First-principles data

According to r2SCAN+rVV10, the band of the bend of CH bonded to two C and Hf (the 5th highest in wavenumber of 6 such; 2 modes per cell) at the reacting site before the step O-H* + (O)2Hf(C5H5)(NMe2)* → (O)3Hf(C5H5)* + HNMe2 (earlier: HfCp(NMe2)3 binds at O-H and loses NMe2 as HNMe2, then the grafted group loses NMe2 as HNMe2 to another O-H) on amorphous SiO2 with 4.1 OH per nm² (1.5 nm² cell) (remark: not checked against measurements; one small patch, and a learned potential made the glass) has an out-of-plane IR intensity per cell of 0.0 km/mol.
At the r2SCAN+rVV10 level, the band of the Hf-Cl stretch of Cl bonded to Hf (the higher in wavenumber of 2 such; one mode per cell) at the reacting site before the step HfCl3* → HfCl2* + Cl* (earlier: HfCl4 dissociates at its bond to Cl) on clean p(2×2)-reconstructed Si(100) surface with asymmetric dimers (computational cell 1.2 nm² in area) (remark: not checked against measurements) shows an out-of-plane IR intensity per cell of 19 km/mol.
At the rev-vdW-DF2 level, the band of the antisymmetric C-H stretch of CH2 bonded to C and Si (one mode per cell) at the reacting site after the step N-H* + Si(nPr)(OMe)3 → N-Si(nPr)(OMe)2* + MeOH on (0001) face of beta-Si3N4 carrying 6.0 NH2 sites and 6.0 NH sites per nm² (computational cell 1.5 nm² in area) (remark: not checked against measurements; the product may have lower forms) shows an out-of-plane IR intensity per cell of 2.7 km/mol.
According to r2SCAN+rVV10, the band of the bend of CH bonded to two C and Pt (mixed with the rock of CH3 bonded to Pt; the 6th highest in wavenumber of 6 such; 3 modes per cell) at the reacting site after the step Pt(MeCp)Me3 → C9H15Pt* + H* (Pt(MeCp)Me3 dissociates at a C-H bond of the ring's methyl) on p(2×2)-O on Ir(111) at a quarter monolayer in fcc hollows (computational cell 1.0 nm² in area) (remark: not checked against measurements; the product may have lower forms) has an out-of-plane IR intensity per cell of 6.9 km/mol.
According to r2SCAN+rVV10, the band of the symmetric Hf-O stretch of OH bonded to two Hf (mixed with the antisymmetric Hf-O stretch of O bonded to four Hf; one mode per cell) at the reacting site after the step O-HfCl3* + H2O → O-HfCl2(OH)* + HCl (earlier: HfCl4 binds at O-H and loses Cl as HCl) on hydroxylated m-HfO2(-111) surface (OH coverage: 2.3 nm⁻² terminal, 2.3 nm⁻² bridging) (computational cell 1.3 nm² in area) (remark: not checked against measurements; the product may have lower forms; less sure, as it couples to atoms that were held) has an out-of-plane IR intensity per cell of 15 km/mol.
According to rev-vdW-DF2, the band of the C-C stretch of CH bonded to two C and Ru (mixed with the bend of CH bonded to two C and Ru; the 2nd highest in wavenumber of 5 such; 2 modes per cell) at the reacting site after the step RuCp2 → Ru(C5H5)* + C5H5* on bare Ru(0001) (1.0 nm² cell) (remark: not checked against measurements; the product may have lower forms) has an out-of-plane IR intensity per cell of 0.0 km/mol.
At the DFT-PBEsol level, the band of the umbrella of CH3 bonded to N (2 modes per cell) at the reacting site before the step NMe2* + H* → HNMe2 (earlier: HNMe2 dissociates at a bond to H) on uncovered (110) face of molybdenum (computational cell 1.1 nm² in area) (remark: not checked against measurements) shows an out-of-plane IR intensity per cell of 1.3 km/mol.
At the r2SCAN+rVV10 level, the band of the Ga-O stretch of O bonded to Ga and Si (one mode per cell) at the reacting site after the step O-SiH3* + H2O → O-SiH2(OH)* + H2 (earlier: SiH3(NiPr2) binds at O-H and loses NiPr2 as HNiPr2) on amorphous InGaZnO4 with 6.9 OH per nm² (1.2 nm² cell) (remark: not checked against measurements; one small patch, and a learned potential made the glass; the product may have lower forms) shows an out-of-plane IR intensity per cell of 3.6 km/mol.
At the r2SCAN+rVV10 level, the band of the O-H stretch of weakly hydrogen-bonded OH bonded to Al (one mode per cell) at the reacting site after the step O-H* + Hf(NMe2)4 → O-Hf(NMe2)3* + HNMe2 on AlN(10-10), with one OH on each top Al and one H on each top N (0.9 nm² cell) (remark: not checked against measurements; noisy force constants; the product may have lower forms) shows an out-of-plane IR intensity per cell of 33 km/mol.
According to r2SCAN+rVV10, the band of the bend of GeH bonded to three Ge (8 modes per cell) at the reacting site before the step S-H* + HfCl4 → S-HfCl3* + HCl on Ge(100)-(2×1):H,SH (one of each per dimer, SH at the same end of every dimer in a row) (computational cell 1.3 nm² in area) (remark: not checked against measurements) has an out-of-plane IR intensity per cell of 1.5 km/mol.